{"formula": "TiN(111), with a full layer of F in the places of the next N", "xc": "r²SCAN ΔSCF on r²SCAN+rVV10 geometries", "remark": "its lab check passed, but had no case like this; an idealized termination", "bulk N 1s BE (interior line, vs. E_F, calibrated to one measured peak) [eV]": 397.22}
{"formula": "O2 adsorbed on Al/Rh-terminated RhAl(110)", "xc": "rev-vdW-DF2", "remark": "this method missed its lab check on binding energies; some starts fell apart, so it may be short-lived", "free energy of adsorption with harmonic vibrational contributions at 200 °C and 10 Pa [eV]": -0.31, "free energy of adsorption with harmonic vibrational contributions at 300 °C and 10 Pa [eV]": -0.07, "free energy of adsorption with harmonic vibrational contributions at 400 °C and 10 Pa [eV]": 0.18}
{"formula": "a-SiOₓ with x = 1.5 and one extra Ca atom", "case": "charge state q = +2, electron chemical potential at midgap, average over the cells' most stable sites", "xc": "HSE06 on r²SCAN geometries", "remark": "not checked against measurements; the glass is a bond-switching model; the glass settled further in some cells", "solution energy referenced to the isolated Ca atom [eV]": -1.93}
{"formula": "zinc blende Al0.67Sc0.33N with Si on 6.25% of the cation sites and compensating vacancies on 2.08% of the cation sites", "case": "stress-free, one quasi-random Al28Sc16Si3N48 cell", "xc": "HSE06 on r²SCAN+rVV10 geometries", "remark": "this method missed its lab check", "computed VBM–CBM gap (counting any defect levels) [eV]": 2.93}
{"formula": "gas-phase dissociation Co(NH2)(chd) → Co(chd) + NH2", "case": "chd: 1,3-cyclohexadiene", "xc": "r²SCAN-D4//ωB97X-D3(BJ)", "remark": "not checked against measurements; a ground state's spin is unsure", "bond dissociation energy D_0 [eV]": 3.48}
{"formula": "oxygen vacancy in amorphous gallium–zinc oxide (Ga:Zn atomic ratio 5:1)", "case": "N = 174 atoms, sample 4", "xc": "HSE06 (relaxed in HSE06)", "remark": "a learned potential made the glass; not checked against measurements", "migration energy for long-range transport measured from the global-minimum site, charge state +2 [eV]": 1.40}
{"formula": "polar orthorhombic (Pca21) ZrO2 with Ti on 6.25% of the cation sites", "case": "clamped to the polar phase's (001) plane at +2% biaxial strain, in its own lowest orientation, one quasi-random Zr30Ti2O64 cell", "xc": "GGA-PBEsol", "remark": "not checked against measurements", "computed VBM–CBM gap (counting any defect levels) [eV]": 3.08}
{"formula": "amorphous InGaZnO4 cooled from the melt at 270 K/ps", "case": "O atom (bonded to 1 Ga and 3 Zn at 1.87 to 2.12 Å), quenched structure 3, no defects", "xc": "HSE06 on r²SCAN geometries", "remark": "such values missed their lab check; a learned potential made the glass", "oxygen-17 quadrupolar coupling C_Q [MHz]": 2.10}
{"formula": "bare tungsten(110)", "case": "reaction EtOH → OEt* + H* (by O-H scission; EtOH = ethanol), 1.13 nm² periodic slab model", "xc": "r²SCAN+rVV10", "remark": "this method missed its lab check on barriers", "activation energy from the adsorbed state [eV]": 0.31, "ΔE_TS (vs. separated reactants) [eV]": -0.83}
{"formula": "monoclinic ZrO2", "sg": "P21/c, No. 14", "case": "Ti hopping between interstitial positions, path: the lowest for long-range travel along one line, charge +4", "xc": "HSE", "remark": "a rival form or path lies close; not checked against measurements", "ΔV_m (> 0 if the migration barrier rises under compression) [Å³]": 5.5, "rate of change of the diffusion barrier with equibiaxial tensile strain in the (001) plane [meV/%]": 29, "strain derivative of the migration barrier for uniaxial stress along [100] (tensile strain positive) [meV/%]": 25}
{"formula": "Si(001)-(2×1) with all other surface sites capped by H", "case": "reaction CH3* + H* → CH4(g) (recombinative desorption) at the two atoms of one dimer (Ge-CH3 and Ge-H), 2.36 nm² simulation cell", "xc": "rev-vdW-DF2//r²SCAN+rVV10", "remark": "r2SCAN+rVV10 missed its lab check on barriers", "forward activation energy [eV]": 2.26, "ΔE‡_rev (adsorbed products) [eV]": 1.56}
{"formula": "(Be, Ti)-codoped w-GaN with Be on 8.33% and Ti on 8.33% of cation sites", "case": "relaxed lattice parameters and positions (zero stress), one Ga40Be4Ti4N48 SQS, no configurational averaging", "xc": "HSE", "remark": "the same calculation in r2SCAN+rVV10 missed its lab check", "optical dielectric constant normal to the c-axis": 5.30, "electronic contribution-only relative permittivity ε_∞,33, 3 ∥ c": 5.52}